[HISS] As on In's site near the interface of Al2O3 on In-terminated InAs(001), 6.8 Å into the InAs from interface 1, the upper cation-terminated (001) face of InAs against Al2O3, at a site bonded to 4 As (remark: one site in one model; shallow levels aren't counted): thermodynamically stable charge state for EF at the InAs valence band maximum = 2 e, stable charge state for the Fermi level at the InAs conduction band minimum = 1 e